| Compound | Symmetry | System | Method | Remark | Result |
|---|---|---|---|---|---|
| Bi3SbS3Te3 | - | neutral S vacancy (next to 5 Bi and 1 Sb) in a sheet, 20-atom cell | DFT-PBE | doubtful | ionization energy 4.79 eV |
| ordered Hf₀.₅Ti₀.₅O₂ | No. 12 | (100) face, 15.4 Å slab | DFT-PBE | - | specific surface energy 0.87 J/m2 |
| ordered In₀.₅Ga₀.₅Sb | No. 156 | (112̄0) face, 4.4 Å slab | DFT-HSE06 | - | conduction band minimum below the vacuum level 3.55 eV |
| ordered Sn₀.₅Ge₀.₅O₂ | No. 3 | - | HSE03 | - | calculated energy gap 3.63 eV |
| TaTi3Si4 | Pmmm | As substituting for Si (site 2 of 2), 25% As | DFT-PBEsol | - | electronic density of states near the Fermi level (within about 0.4 eV) 0.556 states/eV per atom |
| Ge₃SSeTe | No. 8 | - | MACE-MPA-0 (machine-learned potential) | - | G_VRH 16.24 GPa; Hill-averaged Young's modulus 41.36 GPa; ν_VRH 0.273; polycrystalline P-wave velocity 3.218 km s⁻¹; transverse acoustic velocity v_T in polycrystalline form 1.798 km s⁻¹; θ_D from elastic constants 203.4 K |
| NbLuO₄ | No. 13 | - | DFT-r2SCAN | - | average nearest-neighbor distance around Nb (CN = 6) 2.035 Å |
| HfGe2SiO8 | Cmmm | neutral O vacancy (next to 1 Ge, 1 Hf and 1 Si), 24-atom cell, from the pure elements | DFT-PBE | doubtful: it includes the strain energy of another functional's geometry | defect formation enthalpy ΔH_f 4.09 eV |
| PbKCsO₃ | No. 11 | - | DFT (LDA) | - | calculated energy gap 1.31 eV |
| ordered SnSe₀.₅S₁.₅ | No. 164 | nanosheet, 3-layer slab | PBE0@PBE | - | ionization energy 7.29 eV |
| In₃AlSb₂As₂ | No. 35 | - | MACE-MPA-0 (machine-learned potential) | - | ΔE_f -0.19 eV per atom |
| Zn₂HgCdS₄ | No. 8 | (010) face, 3.9 Å slab | PET-MAD-S 1.6 (machine-learned potential) | - | specific surface energy 0.30 J/m2 |